Formula  System  Functional  Remark  Core-level Co 2p3/2 binding-energy shift (relative to the substrate's own line) [eV]
Co(0001) (clean surface)  surface Co atom (bonded to 9 Co, and to C of the adsorbate; 0.1 Å above the adsorbate-free surface's top heavy atom; one of 3 alike) beside reacted CF2 (split into CF (on Co) and F (on Co)), adsorbate coverage of 1.19 per nm²  PBEsol ΔSCF on r²SCAN+rVV10 geometries  its lab check passed, but had no case like this; other products may be lower; about the mean of a spin-split line  -0.05